formula  symmetry  system  functional  remark  result  experimental value
GaIrZr4  P4/mcc, #124  neutral iridium on the gallium site, vs. pure elements, 24 atoms/cell  PET-OMAD-S (machine-learned potential)  -  defect formation enthalpy ΔHf -0.2 eV  -
Sn2AgMgSr  I-4m2, #119  -  PET-OMAD-S (machine-learned potential)  -  atomic volume 26 Å³/atom  -
CoTa3  Pm-3n, #223  nickel atom occupying a cobalt lattice site, 1 out of 8  DFT (r2SCAN)  -  a 5.052 Å; mean distance between the dopant and its 12 nearest neighbours 2.836 Å; relative variation of the volume per atom 0.129 %  -
MoCrCN  P-3m1, #164  (11-20) face, slab thickness = 6.9 Å  DFT (PBEsol)  doubtful: differences from other cells or methods may come from unequal k-meshes, smearings or other settings  largest on-site spin moment 0.962 Bohr magnetons  -
Al3CoLa3Si2  P-62m, #189  -  PET-OMat-S (machine-learned potential)  -  atomic volume 21 Å³/atom  -
MoSSe  R3m, #160  sheet, thickness of 2 layers  r2SCAN+D3(BJ)+SOC  -  cleaving energy 0.5 J/m2  -
Nb5TaAs3P3  Imm2, #44  neutral phosphorus-site vacancy (site 1 of 3), vs. pure elements, 48 atoms/cell  DFT (r2SCAN)  -  defect formation enthalpy ΔHf 4.5 eV  -
AuCs2H5  I4mm, #107  (100) face, slab thickness = 12.4 Å  HSEsol  -  calculated minimum direct energy gap 2.357 eV  -
Ti4NiGe3  I4/mcm  (101) surface, 11.0 Å film  HISS  doubtful: it includes the strain energy of another functional's geometry  surface energy 1.8 J/m2  -
ZnCo2V2  P4/mbm, #127  neutral vanadium on the zinc site, vs. pure elements, 30 atoms/cell  DFT (r2SCAN)  -  defect formation enthalpy ΔHf 0.4 eV  -
Ga2BAs2Sb  Imm2  -  hybrid DFT (HSE06)  -  atomic volume 21 Å³/atom  -
beryllium monosulfide  P42/mnm, #136  -  DFT (PBEsol)  -  atomic volume 15 Å³/atom  -
GaAlB4  Immm, #71  -  DFT (PBEsol)  -  DOS within ~0.4 eV of EF 0.133 states/eV per atom; energy relative to the composition-weighted average of AlB2 and GaB2 in their P6/mmm forms 12.40 meV/atom  -
NaCl-type strontium monoselenide  -  -  HSEsol  -  calculated E_gap 2.9 eV  band gap = 3.81 eV (NaCl type, single crystal, 2 K, indirect, X conduction band to Γ valence band)
nickel manganite  Imma, #74  neutral oxygen-site vacancy (next to 2 Mn and 2 Ni), 28-atom host supercell  DFT (r2SCAN)  -  average outward relaxation of the first-neighbor shell around the defect -0.079 Å; largest atomic shift in the host crystal 0.210 Å  -
AlB2N3  P63mc, #186  indium atom occupying an aluminum lattice site, dopant: In, 25%  hybrid DFT (HSE06)  doubtful  calculated widest gap in the density of states around EF 0.849 eV  -